InGaAlP3 (P3m1, No. 156)
functional: HSEsol
calculated max. energy gap near EF: 1.936 eV
calculated E_gap (HOMO-LUMO): 1.936 eV

ZnHgSTe (P3m1, No. 156), neutral missing Hg atom (VHg), 36-atom cell
functional: r²SCAN+D3(BJ)
calculated max. energy gap near EF: 0.447 eV
calculated E_gap (HOMO-LUMO): 0.000 eV